Computed values

formula; case; theory; remark; result
otherwise H-terminated Si(110); those unreacted Si-H bonds that were held in place (8 per cell) around the step SiH2Cl* → SiH* + HCl(g) (at two bonded surface atoms (Si-SiH2Cl and Si-H)), slab model with a cell area of 1.3 nm²; finite-field PBEsol; "not checked against measurements; each bond is taken as a local mode"; total IR intensity of their stretching modes before the reaction step (electric field normal to the surface) 43 km/mol
Zn on Hf's site near the interface of amorphous HfO2 on amorphous InGa3Zn2O8; 5.6 Å into the amorphous HfO2 from interface 2, at a site bonded to 7 O, Fermi level at the VBM of amorphous InGa3Zn2O8, against hcp Zn and hcp Hf; HISS; "one site in one model; includes a wider rearrangement of the stack; not converged with the cell's size; a hybrid's energy for a metal is a doubtful reference; not checked against measurements"; "formation energy, charge state 0 9.47 eV; formation energy, charge state -1 11.67 eV"